[hybrid DFT (HSE06)] β-silicon nitride, silver atom occupying a silicon lattice site (AgSi), lowest formation energy configuration for each q (remark: the supercell may bias an open shell's anisotropy; not checked against measurements): rate of change of the formation energy with equibiaxial tensile strain in (001), charge -1, Fermi level at the top of the valence band = -221 meV/%, lowest slope of formation energy vs. tensile strain among defect orientations, uniaxial stress along [100], charge -1, Fermi level at the valence band maximum = -96 meV/%, maximum strain derivative of the defect formation energy over orientations, uniaxial tension along [100], charge state -1, Fermi level at the VBM = -12 meV/%
[hybrid DFT (HSE06)] α-alumina, carbon atom occupying an aluminum lattice site (CAl), lowest formation energy configuration for each q (remark: the supercell may bias an open shell's anisotropy; not checked against measurements): dE_f/dε for biaxial strain in the (001) plane, tension positive, q = 0 = 151 meV/%, strain derivative of the defect formation energy under uniaxial tension along [100], charge state 0 = 53 meV/%
[hybrid DFT (HSE06)] anatase titanium dioxide, aluminum-vacancy pair (AlTi–VO), lowest formation energy configuration for each q (remark: the supercell may bias an open shell's anisotropy; not checked against measurements): rate of change of the formation energy with equibiaxial tensile strain in (001), charge +2, Fermi level at the top of the valence band = -27 meV/%, lowest slope of formation energy vs. tensile strain among defect orientations, uniaxial stress along [100], charge +2, Fermi level at the valence band maximum = -85 meV/%, maximum strain derivative of the defect formation energy over orientations, uniaxial tension along [100], charge state +2, Fermi level at the VBM = 64 meV/%
[hybrid DFT (HSE06)] monoclinic HfO2 (P21/c), Si on Hf's site next to interstitial Cu, in its lowest form at each charge (remark: the supercell may bias an open shell's anisotropy; not checked against measurements): rate of change of the formation energy with equibiaxial tensile strain in (001), charge +2, Fermi level at the top of the valence band = 168 meV/%, strain derivative of the defect formation energy under uniaxial tension along [100], charge state +2, Fermi level at the VBM = 90 meV/%